First-principles data

formula & space group & method & result \\
\hline
YZrBe$_2$Si$_2$ & P-3m1, no. 164 & r²SCAN & density 4.42 g/cm³; energy above competing phases 10 meV/atom; cohesive energy 5.19 eV/atom; states at Fermi level 0.30 per eV per atom \\
Ca$_2$HfO$_4$ & Pbam, no. 55 & r²SCAN & density 5.85 g/cm³; energy above competing phases 3 meV/atom; cohesive energy 6.67 eV/atom \\
Pd$_{12}$Cu$_3$Sb$_4$ & I-43d, no. 220 & r²SCAN & density 10.82 g/cm³; energy above competing phases 79 meV/atom; cohesive energy 4.03 eV/atom; states at Fermi level 0.44 per eV per atom \\
W$_3$TeSe$_5$ & Cmc2$_1$, no. 36 & r²SCAN+rVV10 & density 9.18 g/cm³; energy above competing phases 15 meV/atom; cohesive energy 5.09 eV/atom \\